With vdW-DF2, we obtain for a 2D form of Mo1 Re1 Se4 an electron work function of 4.66 eV. Calculations on a 2D form of Bi2 Ge2 Te1 with PBEsol yield an electron work function of 4.15 eV. With PBEsol, we obtain for a 2D form of ordered Hf0.5Zr0.5SnSe4 (uniaxial strain εxx = -2.4%, x ∥ shortest lattice vector) an electron work function of 5.76 eV. Calculations on a sheet of YCI (-1.2% biaxial strain in its plane) with PBE yield an electron work function of 4.38 eV.